Simulation summary

Calculations on ZrSiC2 (P6_3mc, #186) (+3% (0001) biaxial strain, out-of-plane dimension fixed) with PBEsol yield a lowest zone-center optical phonon frequency (negative if imaginary) of 43.50 1/cm.